DFT results

Task: estimate the PBE0-D3(BJ)//ωB97X-D3(BJ) result for the gas-phase dissociation SF5Br → SF4Br + F (remark: not checked against measurements; a species has a lower, rearranged form).
Answer: bond dissociation energy D_0 4.09 eV

Task: estimate the r2SCAN-D4//ωB97X-D3(BJ) result for the gas-phase dissociation SiCl3(StBu) → SiCl3 + StBu (remark: not checked against measurements).
Answer: bond dissociation energy D_0 3.52 eV